Compound  Symmetry  Case  Method  Result
Mn<sub>2</sub>Mo<sub>2</sub>Cr<sub>3</sub>Ru intermetallic  #47  -  LDA  DOS near E<sub>F</sub> (about ±0.2 eV) 1.136 states/eV per atom; DOS spin polarization near E<sub>F</sub> 19.17 %; largest single-site spin moment (m<sub>max</sub>) 2.478 Bohr magnetons
LuAuTe2  R-3m  -  PET-MAD-S 1.6 (machine-learned potential)  formation energy -0.77 eV per atom
Li<sub>2</sub>Se<sub>2</sub>BiPS<sub>2</sub>  #6  -  r2SCAN  calculated bandgap energy 0.00 eV
C<sub>14</sub>H<sub>4</sub>Se<sub>12</sub>  #2  using the C<sub>14</sub>H<sub>4</sub>S<sub>12</sub> cell parameters  HSEsol+SOC  calculated bandgap energy 1.19 eV